First-principles data

Compound	System	Functional	Remark	Result
Mo(110), with half a layer of O in threefold hollows (2×1)	reaction Ru(EtCp)2 → Ru(EtCp)* + EtCp* (Ru(EtCp)2 = bis(ethylcyclopentadienyl)ruthenium), 1.12 nm² cell	r2SCAN+rVV10	crowded by its periodic images	Bader charge on the reacting Mo atom in the transition state 0.62 e; Bader charge on the reacting O atom in the transition state -1.15 e; Bader charge on the reacting Ru atom in the transition state 0.71 e
bare TiN(100) slab	reaction Mo(CO)6 → Mo(CO)5* + CO* at a full inhibitor layer of 2,2,6,6-tetramethyl-3,5-heptanedione (enol) (bound by Hthd → C11H19O2* + ½ H2; 1.7 per nm²), surface cell area 1.78 nm²	r2SCAN+rVV10	an unconfirmed saddle	Bader charge on the reacting Mo atom in the transition state 1.44 e; Bader charge on the reacting C atom in the transition state 0.67 e